Crystal, System, Theory, Remark, Piezoelectrically stiffened longitudinal sound velocity along the c axis [km s⁻¹]
wurtzite-type AlN with magnesium substituted on 8.33% and zirconium on 8.33% of the cation sites, "cell and ions relaxed to zero stress, single Al40Mg4Zr4N48 SQS cell", DFT-LDA, -, 9.63
wurtzite-structure GaN with 41.7% of its cation sites occupied by Y, "cell and ions relaxed to zero stress, single Ga28Y20N48 SQS cell", DFT-LDA, not checked against measurements, 6.18
"w-Al0.67Sc0.33N:(Mg,O) with Mg substituting 4.17% of cations and O substituting 4.17% of anions", "cell and ions relaxed to zero stress, single Al30Sc16Mg2N46O2 SQS cell", r2SCAN meta-GGA, -, 8.65
wurtzite-structure ZnO with 33.3% of its cation sites occupied by Cd, "cell and ions relaxed to zero stress, single Zn32Cd16O48 SQS cell", HSE06 hybrid DFT, not checked against measurements, 5.66
wurtzite AlN with Mg on 12.5% of the cation sites and compensating vacancies on 4.17% of the N sites, "cell and ions relaxed to zero stress, single Al42Mg6N46 SQS cell", r2SCAN meta-GGA, -, 10.35
wurtzite GaN with Mg on 12.5% of the cation sites and Ti on 12.5% of the cation sites, "stress-free, one quasi-random Ga36Mg6Ti6N48 cell", DFT (PBEsol), not checked against measurements, 7.51
wurtzite-type GaN with magnesium substituted on 8.33% and silicon on 8.33% of the cation sites, "(0001) epitaxial film, 0% biaxial strain, alloy modeled by one Ga40Mg4Si4N48 SQS", DFT (PBEsol), not checked against measurements, 8.06
wurtzite-type GaN with zinc substituted on 12.5% and hafnium on 12.5% of the cation sites, "cell and ions relaxed to zero stress, single Ga36Zn6Hf6N48 SQS cell", DFT (PBEsol), not checked against measurements, 6.59
"Sc-doped wurtzite AlN with Sc on 50% of cation sites, filling adjacent (0001) planes one after another", "variable-cell relaxation to zero stress, Al24Sc24N48 supercell", DFT-LDA, -, 8.33
wurtzite-structure AlN with 33.3% of its cation sites occupied by Sc, "(0001) epitaxial film, +3% biaxial strain, alloy modeled by one Al32Sc16N48 SQS", DFT-LDA, not checked against measurements, 8.08
wurtzite-type GaN with zinc substituted on 16.7% and hafnium on 16.7% of the cation sites, "(0001) epitaxial film, -2% biaxial strain, alloy modeled by one Ga32Zn8Hf8N48 SQS", r2SCAN+rVV10, not checked against measurements, 6.81
wurtzite-type AlN with calcium substituted on 8.33% and silicon on 8.33% of the cation sites, "(0001) epitaxial film, +3% biaxial strain, alloy modeled by one Al40Ca4Si4N48 SQS", DFT-LDA, not checked against measurements, 9.68
wurtzite GaN with Zn on 25% of the cation sites and Hf on 25% of the cation sites, "stress-free, one quasi-random Ga24Zn12Hf12N48 cell", HSE06 hybrid DFT, not checked against measurements, 5.78
wurtzite-type GaN with lithium substituted on 2.08% and titanium on 4.17% of the cation sites, "cell and ions relaxed to zero stress, single Ga45Ti2LiN48 SQS cell", HSE06 hybrid DFT, not checked against measurements, 8.00
wurtzite-structure AlN with 4.17% of its cation sites occupied by B, "cell and ions relaxed to zero stress, single Al46B2N48 SQS cell", r2SCAN+rVV10, -, 11.27
wurtzite-structure GaN with 4.17% of its cation sites occupied by B, "(0001) epitaxial film, 0% biaxial strain, alloy modeled by one Ga46B2N48 SQS", r2SCAN+rVV10, not checked against measurements, 8.29
wurtzite AlN with Mg on 8.33% of the cation sites and Ti on 8.33% of the cation sites, "(0001) film at +3% biaxial strain, one quasi-random Al40Mg4Ti4N48 cell", r2SCAN meta-GGA, not checked against measurements, 9.46
wurtzite-structure GaN with 8.33% of its cation sites occupied by Y, "(0001) epitaxial film, -3% biaxial strain, alloy modeled by one Ga44Y4N48 SQS", r2SCAN+rVV10, not checked against measurements, 7.95
wurtzite GaN with Gd on 50% of the cation sites, "stress-free, one quasi-random Ga24Gd24N48 cell", HSE06 hybrid DFT, not checked against measurements, 5.30
wurtzite Al0.67Sc0.33N with Si on 2.08% of the cation sites and C on 2.08% of the anion sites, "stress-free, one quasi-random Al31Sc16SiCN47 cell", DFT-LDA, -, 8.56
wurtzite-type AlN with zinc substituted on 8.33% and hafnium on 8.33% of the cation sites, "(0001) epitaxial film, -2% biaxial strain, alloy modeled by one Al40Zn4Hf4N48 SQS", DFT-LDA, not checked against measurements, 9.26
wurtzite-type AlN with zinc substituted on 8.33% and hafnium on 8.33% of the cation sites, "cell and ions relaxed to zero stress, single Al40Zn4Hf4N48 SQS cell", HSE06 hybrid DFT, -, 8.96
wurtzite-type AlN with gallium substituted on 8.33% and yttrium on 8.33% of the cation sites, "cell and ions relaxed to zero stress, single Al40Ga4Y4N48 SQS cell", HSE06 hybrid DFT, -, 9.78
wurtzite GaN with Ca on 8.33% of the cation sites and Hf on 8.33% of the cation sites, "stress-free, one quasi-random Ga40Ca4Hf4N48 cell", r2SCAN meta-GGA, not checked against measurements, 7.05
wurtzite-structure AlN with 8.33% of its cation sites occupied by Sb, "cell and ions relaxed to zero stress, single Al44Sb4N48 SQS cell", HSE06 hybrid DFT, -, 9.75
wurtzite-type ZnO, "(0001) film, +2% epitaxial strain", DFT-LDA, not checked against measurements, 6.18
wurtzite-structure Al0.75Sc0.25N with 8.33% of its cation sites occupied by B, "(0001) epitaxial film, -2% biaxial strain, alloy modeled by one Al32Sc12B4N48 SQS", r2SCAN meta-GGA, not checked against measurements, 9.76
wurtzite GaN with Be on 8.33% of the cation sites and Zr on 8.33% of the cation sites, "stress-free, one quasi-random Ga40Be4Zr4N48 cell", DFT-LDA, not checked against measurements, 7.72
wurtzite-type AlN with zinc substituted on 16.7% and hafnium on 16.7% of the cation sites, "cell and ions relaxed to zero stress, single Al32Zn8Hf8N48 SQS cell", r2SCAN meta-GGA, -, 7.53
wurtzite GaN with Zn on 8.33% of the cation sites and Ti on 8.33% of the cation sites, "(0001) film at 0% biaxial strain, one quasi-random Ga40Zn4Ti4N48 cell", r2SCAN meta-GGA, not checked against measurements, 7.81
wurtzite-type GaN with magnesium substituted on 6.25% and molybdenum on 2.08% of the cation sites, "cell and ions relaxed to zero stress, single Ga44Mg3MoN48 SQS cell", r2SCAN+rVV10, not checked against measurements, 7.92
wurtzite-structure Al0.75Sc0.25N with 16.7% of its cation sites occupied by Gd, "cell and ions relaxed to zero stress, single Al28Sc12Gd8N48 SQS cell", r2SCAN+rVV10, -, 7.41